Computed values

ZrTa3W8 (space group P3m1) by HSE06 → formation energy 0.02 eV per atom
VNbMo2O10 (space group P4mm), point defect Vac_Mo^0, 28-atom supercell by r2SCAN → largest spin moment on one atom 0.316 μB
VB3 (space group R-3m), point defect Vac_B^0 (4-fold site), V-rich environment, 32 atoms per supercell by HSE06 (remark: doubtful: it includes the strain energy of another functional's geometry) → formation energy 1.64 eV
Mn2Sn3O8 (space group C2/m) by rigid-ion Morse (force field) → shear modulus (Hill average) 39.81 GPa, Young's modulus (Hill average) 106.4 GPa, Poisson's ratio (Hill average) 0.336, longitudinal speed of sound in a polycrystal 5.282 km/s, transverse speed of sound in a polycrystal 2.626 km/s, elastic Debye temperature 371.8 K
SrCuZnGe2 (100) (space group P4/nmm), 4.3 Å slab by r2SCAN → surface energy 0.83 J/m²
SrMgPt2Zn (space group I-4m2), point defect Y_Sr, site fraction 1/5 by WC → density of states within about 0.4 eV of the Fermi level 0.372 states/eV per atom
MgZr3N4 (100) (space group I4/mmm), 4.5 Å slab by HSE06 (remark: doubtful) → density of states within about 0.2 eV of the Fermi level 0.292 states/eV per atom
LaYBC2 (space group I4mm), (100) surface, 11.2 Å film by HSE12 (remark: doubtful: the cells may differ in a second way, such as a distortion that only some of them made, so their differences needn't come from the stated change) → work function 3.73 eV